Simulation summary

Ga2Hg3I2 [P2/m] by r²SCAN+rVV10 -> interband ε2 (0.5 eV) 24, interband ε2 (0.75 eV) 8.3, interband ε2 (1 eV) 6.5, interband ε2 (1.25 eV) 4.3, interband ε2 (1.5 eV) 3.2, interband ε2 (2 eV) 3.2
paramontroseite VO2 [Pnma] by r²SCAN+U -> interband ε2 (0.5 eV) 7.0, interband ε2 (0.75 eV) 8.6, interband ε2 (1 eV) 16, interband ε2 (1.25 eV) 13, interband ε2 (1.5 eV) 6.9, interband ε2 (2 eV) 1.5